Simulation summary

At the r²SCAN+U level, the (001) surface of SrZnCr(PO4)2 (space group P-1) (ending in Sr over O, from the bulk band edges) shows an ionization potential (IP) of 3.15 eV. According to r²SCAN with HSE06 band edges, a lithium dopant on a strontium site (Li_Sr) in strontium aluminum phosphide Sr3Al2P4 (space group C2/c, no. 15) (4e site at (0, 0.1, 0.25), most favorable growth conditions for the defect) has a formation energy E_f of the defect with charge +1 for a Fermi level at the top of the valence band of 0.72 eV and a formation energy E_f of the defect with charge -1 for a Fermi level at the top of the valence band of 1.56 eV.